| crystal | system | functional | remark | activation barrier (from the adsorbed state) [eV] |
|---|---|---|---|---|
| clean TiN(100) | reaction Ru(tmm)(CO)3 → Ru(tmm)(CO)2* + CO* (Ru(tmm)(CO)3 = tricarbonyl(trimethylenemethane)ruthenium) at a full inhibitor layer of octylphosphonic acid (bound by OctPO3H2 → PC8H18O3* + ½ H2; 5.0 per nm²), less one molecule per cell,, lateral cell area: 1.78 nm² | r²SCAN+rVV10 | not checked against measurements; from a constrained structure, not a true saddle; its electronic state is in doubt | 3.50 |
| amorphous HfO2 with 6.7 OH/nm² | reaction MoOCl4 → MoOCl3* + Cl*, lateral cell area: 1.19 nm² | optB88-vdW//r²SCAN+rVV10 | r2SCAN+rVV10 missed its lab check on barriers; a lower path may exist; a proton moves first, over the path's highest saddle; includes a rearrangement of the surface; one patch of a glass that a learned potential made; other bonds change too | 0.39 |